First-principles data

## amorphous InGaZnO4 (cooled at 3 K/ps), O atom (bonded to 1 In and 2 Ga; 2.83 Å from the defect) at interstitial H (charge -1; as H on metal; nearest metals Zn at 1.5 Å, Ga at 2.5 Å, Ga at 2.7 Å, In at 2.9 Å and Ga at 3.0 Å)
LAK on r²SCAN geometries results
remark: such values missed their lab check; a learned potential made the glass; usually not the lowest form at this charge; includes a lasting rearrangement of the glass
¹⁷O quadrupolar coupling constant C_Q: 5.88 MHz